First-principles data

Crystal & Space group & observed & Method & Result \\
\hline
tellurobismuthite (bismuth(III) telluride) & - & C33 = 47.68 GPa (single crystal, 300 K, sound velocity), C44 = 27.38 GPa (single crystal, 300 K, sound velocity), C66 = 23.35 GPa (single crystal, 300 K, sound velocity) & PBE & C33 9.2 GPa; C44 7.3 GPa; C66 20.2 GPa \\
AsClHg$_{3}$S$_{4}$ & P6$_{3}$mc & - & r2SCAN0 & volume per atom 25.0 Å3/atom \\